Simulation summary

HSE06 gives a Si-on-C antisite defect ($\mathrm{Si_{C}}$) in β-SiC (ground-state configuration in each charge state) (remark: not checked against measurements) an E(1+/0) - E$_{VBM}$ of 0.36 eV, a pressure coefficient of the energy separation from the VBM up to the (+1/0) level of 6 meV/GPa and a pressure coefficient of the energy separation from the (+1/0) level up to the CBM of -9 meV/GPa.
HSE06 gives Nb at a substitutional site ($\mathrm{Nb_{Si}}$) in diamond cubic Si (charge 0, spin 1/2, about D2d symmetry, nucleus: Nb with 4 Si at 2.51 to 2.52 Å, part of the defect and with the most spin) (remark: not checked against measurements) a ⁹³Nb quadrupolar coupling constant (C$_Q$) of -43.3 MHz and an asymmetry parameter η of 0.00.
transition-state theory on rev-vdW-DF2//r2SCAN+rVV10 gives the reaction Ru(tmm)(CO)3 → Ru(tmm)(CO)2* + CO (Ru(tmm)(CO)3 = tricarbonyl(trimethylenemethane)ruthenium) at a full inhibitor layer of butyl(dimethylamino)dimethylsilane (bound by SiMe2(nBu)(NMe2) + H* → SiC6H15* + C2H7N; 0.7 per nm²) on methylated a-SiO$_2$ representing SiOCH, with surface densities of 2.8 nm⁻² for Si-CH$_3$ and 1.4 nm⁻² for OH (surface cell area 1.45 nm², p = 10 Pa) (remark: not checked against measurements; from a constrained structure, not a true saddle; one patch of a glass that a learned potential made; the slab may have a lower form; with estimated vibrations) a base-10 logarithm of the per-site net rate in s⁻¹ at 150 °C, assuming no competing reactions of -19.1, a base-10 logarithm of the per-site net rate in s⁻¹ at 250 °C, assuming no competing reactions of -15.5 and a base-10 logarithm of the per-site net rate in s⁻¹ at 350 °C, assuming no competing reactions of -13.0.
RPBE//rev-vdW-DF2 gives CO on the Ni/Si-terminated NiSi(111) surface at an initial Si adatom coverage of 13.0 nm⁻² (supercell area of 1.16 nm²) (remark: the same calculation in rev-vdW-DF2 missed its lab check on clean surfaces) an adsorption energy (negative values indicate binding) of 0.18 eV and a ΔE$_{ads}$ relative to the clean surface (positive = weaker adsorption) of 0.86 eV.
LDA gives wurtzite ZnO ((0001) film at -2% biaxial strain, uniform polarization reversal through the layered hexagonal structure) a c-axis spontaneous polarization, half the polarization change on switching of 97.3 μC/cm2.
optB88-vdW//rev-vdW-DF2 predicts that the reaction PO* → O* + P* on Al-terminated γ-TiAl(110) (remark: the same calculation in rev-vdW-DF2 missed its lab check) has an intrinsic activation energy of the surface step, from the adsorbed reactant of 0.02 eV.
ωB97M-V//ωB97X-D3(BJ) predicts that the gas-phase dissociative electron attachment e⁻ + InH3(C2H4) → InH3⁻ + C2H4 (remark: not checked against measurements) has a thermochemical threshold E$_{th}$(0 K) of -0.18 eV.
harmonic transition-state theory on rev-vdW-DF2 predicts that Al(CH$_3$CH(CH$_2$)CH$_3$)F$_2$* → AlF$_2$* + CH$_3$CH(CH$_2$)CH$_3$* on NiAl(110) (mixed Al/Ni termination) (remark: this method missed its lab check on barriers) has a log10 of the forward rate constant in s⁻¹ at 200 °C of 4.0, a log10 of the forward rate constant in s⁻¹ at 300 °C of 5.6, a log10 of the forward rate constant in s⁻¹ at 400 °C of 6.7, a base-10 logarithm of the per-site reverse rate constant in s⁻¹ at 300 °C and unit coverages of 10.5 and a log10 of the reactive sticking probability at 300 °C of 0.0.
r2SCAN with semicore states predicts that an O atom (bonded to 2 In and 1 Ga at 1.84 to 2.18 Å) in amorphous In-Ga-Zn oxide (In:Ga:Zn = 3:2:1) (defect-free, quenched sample 2) (remark: such values missed their lab check; a learned potential made the glass) has a ¹⁷O quadrupolar coupling constant C_Q of 6.44 MHz.
PBE0-D3(BJ)//ωB97X-D3(BJ) gives gaseous NHCl2 (name: dichloroamine) a vertical ionization energy of 10.19 eV.
r2SCAN on r2SCAN+rVV10 geometries predicts that an O atom (bonded to O and Al of the surface; accepting an H bond from O) of adsorbed atomic O on amorphous Al$_2$O$_3$ with 7.2 OH groups/nm² (coverage = 0.90/nm2) (remark: one small patch, and a learned potential made the glass; the surface is metastable, as it has a lower form; at best metastable, as a reacted form is lower; a bond of the surface opens; less sure, as electrons probably drifted into a level that the hole pulls down) has a final-state Bader charge of O, including the core-hole charge of -0.43 e and an increase in the adsorbate's Bader electron population with the core hole (an overestimate of the charge transfer) of 0.68.
r2SCAN+rVV10 gives the CH$_2$ adsorption complex on OH-covered amorphous HfO$_2$, with 6.7 OH groups/nm² (molecularly adsorbed at 0.84 per nm²) (remark: not checked against measurements; one small patch, and a learned potential made the glass; at best metastable, as a reacted form is lower in r2SCAN+rVV10; a bond of the surface opens) an E$_{ads}$ (negative for stable adsorption) of -2.43 eV.